{"compound": "zinc selenide (ZnSe)", "space_group": "F4̄3m", "system": "(111) ESF, repeated every 52 Å", "method": "TASK on r²SCAN geometries", "remark": "not checked against measurements; a shift away from the gap comes only from the repetition", "calculated BGN [eV]": -0.006, "valence band maximum relative to that of the perfect crystal [eV]": 0.005, "ΔEc relative to the perfect crystal (positive = higher in energy) [eV]": 0.010}
{"compound": "aluminum antimonide (AlSb)", "space_group": "F4̄3m", "system": "coherent twin boundary with (111) as the twin plane, a rotation twin, under 3% tensile strain along the plane's normal, counting the work against that constant stress, repeated every 36 Å", "method": "HSE06 on r²SCAN geometries", "remark": "not checked against measurements; a shift away from the gap comes only from the repetition", "calculated BGN [eV]": 0.007, "valence band maximum relative to that of the perfect crystal [eV]": 0.012, "ΔEc relative to the perfect crystal (positive = higher in energy) [eV]": 0.005}
{"compound": "InP", "space_group": "P63mc", "system": "I1 stacking fault on (0001), repeated every 51 Å", "method": "HSE06 on r²SCAN geometries", "remark": "a shift away from the gap comes only from the repetition", "calculated BGN [eV]": 0.005, "valence band maximum relative to that of the perfect crystal [eV]": -0.002, "ΔEc relative to the perfect crystal (positive = higher in energy) [eV]": -0.008}
{"compound": "InAs", "space_group": "F-43m", "system": "antiphase boundary on (110), after sliding sideways from the ideal structure, under 2% tensile biaxial strain in the plane, repeated every 30 Å", "method": "TASK on r²SCAN geometries", "remark": "not checked against measurements; a shift away from the gap comes only from the repetition", "calculated BGN [eV]": 0.295, "valence band maximum relative to that of the perfect crystal [eV]": 0.297, "ΔEc relative to the perfect crystal (positive = higher in energy) [eV]": 0.002}
{"compound": "gallium antimonide (GaSb)", "space_group": "F4̄3m", "system": "coherent twin boundary with (111) as the twin plane, a rotation twin, under 2% tensile biaxial strain in the plane, repeated every 35 Å", "method": "TASK on r²SCAN geometries", "remark": "not checked against measurements; a shift away from the gap comes only from the repetition", "calculated BGN [eV]": -0.005, "valence band maximum relative to that of the perfect crystal [eV]": 0.001, "ΔEc relative to the perfect crystal (positive = higher in energy) [eV]": 0.006}
{"compound": "beryllium selenide (BeSe)", "space_group": "F4̄3m", "system": "(111) ESF, repeated every 48 Å", "method": "TASK on r²SCAN geometries", "remark": "not checked against measurements; a shift away from the gap comes only from the repetition", "calculated BGN [eV]": -0.030, "valence band maximum relative to that of the perfect crystal [eV]": 0.014, "ΔEc relative to the perfect crystal (positive = higher in energy) [eV]": 0.043}
{"compound": "cadmium selenide (CdSe)", "space_group": "F4̄3m", "system": "(110) antiphase boundary, after sliding sideways from the ideal structure, repeated every 30 Å", "method": "HSE06 on r²SCAN geometries", "remark": "not checked against measurements", "calculated BGN [eV]": 1.055, "valence band maximum relative to that of the perfect crystal [eV]": 0.973, "ΔEc relative to the perfect crystal (positive = higher in energy) [eV]": -0.081, "calculated energy gap Eg of the pristine crystal (no fault) [eV]": 1.486}
{"compound": "gallium nitride (GaN)", "space_group": "P6₃mc", "system": "Holt-type inversion domain boundary on (101̄0), after sliding sideways from the ideal structure, repeated every 30 Å", "method": "r2SCAN meta-GGA", "remark": "not checked against measurements", "calculated BGN [eV]": 1.152, "valence band maximum relative to that of the perfect crystal [eV]": 1.066, "ΔEc relative to the perfect crystal (positive = higher in energy) [eV]": -0.086}
{"compound": "germanium (Ge)", "space_group": "Fd3̄m", "system": "coherent twin boundary with (111) as the twin plane, under 2% compressive biaxial strain in the plane, repeated every 36 Å", "method": "HSE06 on r²SCAN geometries", "remark": "not checked against measurements; a shift away from the gap comes only from the repetition", "calculated BGN [eV]": -0.031, "valence band maximum relative to that of the perfect crystal [eV]": 0.020, "ΔEc relative to the perfect crystal (positive = higher in energy) [eV]": 0.051}
{"compound": "silicon carbide (SiC)", "space_group": "P6₃mc", "system": "(3,1) single Shockley-type stacking fault on (0001), 4H polytype, Zhdanov numbers counted towards the Si face, under 3% compressive strain along the plane's normal, counting the work against that constant stress, repeated every 49 Å", "method": "r2SCAN meta-GGA", "remark": "not checked against measurements; a shift away from the gap comes only from the repetition", "calculated BGN [eV]": 0.279, "valence band maximum relative to that of the perfect crystal [eV]": -0.008, "ΔEc relative to the perfect crystal (positive = higher in energy) [eV]": -0.287}
{"compound": "aluminum nitride (AlN)", "space_group": "F4̄3m", "system": "four-layer ABAB-stacked (hexagonal) inclusion on (111), both faces together, repeated every 55 Å", "method": "TASK on r²SCAN geometries", "remark": "not checked against measurements", "calculated BGN [eV]": 0.495, "valence band maximum relative to that of the perfect crystal [eV]": 0.344, "ΔEc relative to the perfect crystal (positive = higher in energy) [eV]": -0.151}
{"compound": "gallium phosphide (GaP)", "space_group": "P6₃mc", "system": "Holt-type inversion domain boundary on (101̄0), after sliding sideways from the ideal structure, repeated every 30 Å", "method": "HSE06 on r²SCAN geometries", "remark": "not checked against measurements", "calculated BGN [eV]": 0.424, "valence band maximum relative to that of the perfect crystal [eV]": 0.285, "ΔEc relative to the perfect crystal (positive = higher in energy) [eV]": -0.139, "calculated energy gap Eg of the pristine crystal (no fault) [eV]": 2.176}